Computed values

Calculations on Y$_3$SbS$_2$ (space group Immm) with r2SCAN meta-GGA yield an electronic DOS in a window of about ±0.2 eV centered on the Fermi energy of 0.395 states/eV per atom.